DFT results

formula  case  theory  remark  result
clean Si(111)-2×2 with adatoms  reaction SnCl4(g) → SnCl3* + Cl* (dissociative adsorption; SnCl3 goes to the Si rest atom and Cl to the Si adatom) at an adatom and the nearest rest atom (bare Si and bare Si), 1.54 nm² cell  RPBE//r2SCAN+rVV10  not checked against measurements  reactant adsorption energy (negative if bound) -0.38 eV; reaction energy ΔE_r with respect to the isolated reactants -2.04 eV
GaAs(110) with adsorbed OH (one per top Ga) and H (one per top As)  reaction O-H* + Si2Cl6 → O-Si(SiCl3)Cl2* + HCl (first ligand exchange; SiCl3 = trichlorosilyl), periodic surface cell, 1.35 nm²  rev-vdW-DF2//r2SCAN+rVV10  not checked against measurements  adsorption energy before reaction (negative if bound) -0.72 eV; energy change on going from the separated reactants to the separated products -0.79 eV; E_rxn with the gaseous product still adsorbed, relative to the separated reactants -1.01 eV; E_des of the gaseous product 0.21 eV
monoclinic ZrO2(001) hydroxylated to 7.5 bridging OH/nm²  reaction O-H* + SiH3(NiPr2) → O-SiH3* + HNiPr2 (first ligand exchange), slab area 1.07 nm² per cell  r2SCAN+rVV10  not checked against measurements; other bonds change too  reactant adsorption energy (negative if bound) -0.98 eV; final-state energy with the by-product desorbed, referenced to the isolated reactants -0.78 eV; net energy change for adsorption plus surface reaction, starting from separated reactants and excluding product desorption -1.56 eV; desorption energy E_des of the gaseous product 0.78 eV
six-coordinate site of α-AlF3(01-12)  ligand transfer F* + AlCl(CH3)2 → CH3* + AlFCl(CH3), which hands CH3 to a top Al atom (originally bonded to 6 F; already with 2 CH3 in place of as many F), 1.92 nm^2 surface supercell  RPBE//r2SCAN+rVV10  not checked against measurements  adsorption energy before reaction (negative if bound) -0.88 eV
amorphous SiO2 with 4.1 Si-CH3 per nm²  etch step (*O)2Si(CH3)2 + H2O(g) → (*O)2Si(CH3)(OH) + CH4(g) (H2O replacing CH3), at the Si that starts bonded to O at 1.64, O at 1.65, C at 1.84 and C at 1.85 Å, whose 1.85 Å bond breaks, 1.45 nm² cell  HSE06-D3(BJ)//r2SCAN+rVV10 with a ωB97M-V cluster correction  not checked against measurements; one patch of a glass that a learned potential made; one site of one small amorphous model  reactant adsorption energy (negative if bound) -0.41 eV
hydroxylated bixbyite In2O3(111), with 3.4 bridging OH per nm²  reaction OH* + AcOH → OAc* + H2O (surface group's replacement), 1.78 nm² cell  RPBE//r2SCAN+rVV10  not checked against measurements; a more strongly bound state lies off this path  adsorption energy before reaction (negative if bound) -0.11 eV
unpassivated Ge(100) p(2×2) surface with buckled dimers  reaction ZrCl4 → ZrCl3* + Cl* (dissociative adsorption), periodic surface cell, 1.28 nm²  RPBE//r2SCAN+rVV10  not checked against measurements  adsorption energy before reaction (negative if bound) -0.06 eV; energy of reaction, from isolated reactants to product 0.10 eV; reaction energy relative to the separated reactants, product at the best site found 0.42 eV
TiN(111) with a full monolayer of NH in the next-layer N positions  reaction N-H* + WF6 → N-WF5* + HF (first ligand exchange), periodic surface cell, 0.93 nm²  rev-vdW-DF2//r2SCAN+rVV10  not checked against measurements  adsorption energy before reaction (negative if bound) -0.98 eV; energy change on going from the separated reactants to the separated products 1.00 eV; reaction energy ΔE, separated reactants → separated products, at the most favorable site found -0.60 eV
bare rutile GeO2(110) slab  etch step NF3(g) → F (on 1 Ge) + NF2 (on 1 O) (NF3 breaking its N-F bond), supercell cross-section 1.07 nm²  r2SCAN+rVV10  not checked against measurements; sensitive to the slab's thickness  reactant adsorption energy (negative if bound) -0.44 eV; ΔE_rxn from isolated reactants to product -1.84 eV
NH2/NH-terminated β-Si3N4(0001) (6.0 and 6.0 nm⁻², respectively)  reaction N-Zr(C5H5)(NH2)(NMe2)* + NH3 → N-Zr(C5H5)(NH2)2* + HNMe2 (co-reactant's ligand exchange; following N-H* + ZrCp(NMe2)3 → N-Zr(C5H5)(NMe2)2* + HNMe2 and then N-Zr(C5H5)(NMe2)2* + NH3 → N-Zr(C5H5)(NH2)(NMe2)* + HNMe2; the grafted Zr is bonded to one NH of the surface), slab area 1.50 nm² per cell  HSE06-D3(BJ)//r2SCAN+rVV10  not checked against measurements  reactant adsorption energy (negative if bound) -0.40 eV; final-state energy with the by-product desorbed, referenced to the isolated reactants 0.32 eV; ΔE_rxn (separated reactants → separated products, best site found) 0.18 eV; net energy change for adsorption plus surface reaction, starting from separated reactants and excluding product desorption 0.21 eV; desorption energy E_des of the gaseous product 0.10 eV
otherwise H-covered C(001)-2×1 (diamond)  reaction H(g) + CH3* → CH4(g) (abstraction by a radical) at a surface C atom, H* on an C next to the site, 1.01 nm² cell  HSE06-D3(BJ)//r2SCAN+rVV10  not checked against measurements  adsorption energy before reaction (negative if bound) 0.00 eV; energy change on going from the separated reactants to the separated products -0.72 eV; E_rxn with the gaseous product still adsorbed, relative to the separated reactants -0.85 eV; E_des of the gaseous product 0.13 eV
Al-adatom-stabilized clean AlN(000-1)-(2×2) surface  reaction SiH2Cl2(g) → SiH2Cl* + Cl* (dissociative adsorption; SiH2Cl goes to the N rest atom and Cl to the Al adatom) at an adatom and the nearest rest atom (bare Al and bare N), periodic surface cell, 1.00 nm²  r2SCAN+rVV10  not checked against measurements  adsorption energy before reaction (negative if bound) -1.17 eV; energy of reaction, from isolated reactants to product -4.37 eV